Calculated properties

formula  case  theory  remark  result
regular Si-Si bond near the SiO₂/Si(001) interface with an N atom added  0.2 Å into the amorphous SiO2 from interface 2  HSE06 hybrid DFT  one site in one model; not checked against measurements  dissociation energy for release of a free N atom, defect charge q = 0 in both initial and final states 5.02 eV
V_O with added N near the a-HfO₂/a-In₃GaZn₂O₈ interface  6.4 Å into the amorphous In3GaZn2O8 from interface 1  HISS  one site in one model; a lower structure may be missing; the defect moves or rebonds away from this site; includes a wider rearrangement of the stack; its depth differs with its charge; not checked against measurements  E_bind of N (isolated-atom reference, positive = stable against loss of the atom), EF at the amorphous In₃GaZn₂O₈ VBM 6.20 eV; binding energy with respect to atomic N (positive = exothermic binding) at EF = EV + Eg/2 of amorphous In₃GaZn₂O₈ 1.72 eV
an O vacancy with added N near the interface of amorphous SiO2 on amorphous InGaZnO4 (model 2)  0.5 Å into the amorphous InGaZnO4 from interface 1  HSE06 hybrid DFT  one site in one model; includes a wider rearrangement of the stack; a lower structure may be missing; the passivant doesn't stay bonded at the defect; an unsure charge correction; not checked against measurements  E_bind of N (isolated-atom reference, positive = stable against loss of the atom), EF at the amorphous InGaZnO₄ VBM 6.94 eV
an O vacancy with added N near the interface of monoclinic HfO2(001) on amorphous SiO2  0.8 Å into the monoclinic HfO2 from interface 2  HSE06 hybrid DFT  one site in one model; not checked against measurements  dissociation energy for release of a free N atom, defect charge q = +1 in both initial and final states 4.09 eV; dissociation energy for release of a free N atom, defect charge q = 0 in both initial and final states 5.64 eV; dissociation energy for release of a free N atom, defect charge q = -1 in both initial and final states 8.57 eV; binding energy (positive if bound) relative to a free N atom (Fermi level at the CBM of monoclinic HfO2) 8.57 eV
V_O with added N near the a-La₂O₃/a-SiO₂ interface  1.8 Å into the amorphous La2O3 from interface 1  HISS  one site in one model; the defect moves or rebonds away from this site; a lower structure may be missing; the passivant doesn't stay bonded at the defect; an unsure charge correction; its depth differs with its charge; not checked against measurements  E_bind of N (isolated-atom reference, positive = stable against loss of the atom), EF at the amorphous La₂O₃ VBM 10.35 eV